Calculated properties

Compound	Space group	System	lab value	Functional	Result
hcp Ir	P63/mmc	no spin	Ir (cubic, Fm-3m): density 22.5 g/cm³; Ir (fcc, Fm-3m): cohesive energy 160 kcal/mol (heat of sublimation)	r2SCAN	crystal density 22.38 g/cm^3; crystal binding energy relative to isolated atoms 7.03 eV/atom; N(EF) 1.112 per eV per atom
SnAl2ZnO5	I4mm	-	-	r²SCAN+rVV10	crystal density 4.51 g/cm^3; energy above the lowest-energy combination of other phases 377 meV/atom; crystal binding energy relative to isolated atoms 5.23 eV/atom
Ga4O5	C2/c	-	-	r2SCAN	crystal density 5.58 g/cm^3; energy above the lowest-energy combination of other phases 66 meV/atom; crystal binding energy relative to isolated atoms 4.72 eV/atom
Ag2SiSe3	Cmc21	no spin	-	r²SCAN+rVV10	crystal density 5.51 g/cm^3; crystal binding energy relative to isolated atoms 3.50 eV/atom
Zn2Y2O5	Pnma	-	-	r2SCAN	crystal density 5.41 g/cm^3; energy above the lowest-energy combination of other phases 56 meV/atom; crystal binding energy relative to isolated atoms 5.64 eV/atom
Sc2Ba2Se5	Ima2	-	-	r2SCAN	crystal density 4.49 g/cm^3; energy above the lowest-energy combination of other phases 71 meV/atom; crystal binding energy relative to isolated atoms 4.87 eV/atom
Pr2Cd6O8(O2)	C2/m	-	-	r2SCAN	crystal density 6.71 g/cm^3; energy above the lowest-energy combination of other phases 57 meV/atom
CuPt3CrS5	C2/m	-	-	r²SCAN+rVV10	crystal density 8.02 g/cm^3; energy above the lowest-energy combination of other phases 82 meV/atom; crystal binding energy relative to isolated atoms 4.71 eV/atom
NiBaO2	P4/nmm	-	-	r²SCAN+U	crystal density 6.37 g/cm^3
Y2MgO4	Pnma	-	-	r2SCAN	crystal density 5.25 g/cm^3; energy above the lowest-energy combination of other phases 155 meV/atom; crystal binding energy relative to isolated atoms 6.50 eV/atom
Co3TaO6	R3	-	-	r²SCAN+U	crystal density 7.28 g/cm^3; energy above the lowest-energy combination of other phases 67 meV/atom
GaAsO4	P21/c	-	GaAsO4 (hexagonal, P3121): density 4.2 g/cm³ (calculated from X-ray cell)	r²SCAN+rVV10	crystal density 6.13 g/cm^3; crystal binding energy relative to isolated atoms 4.62 eV/atom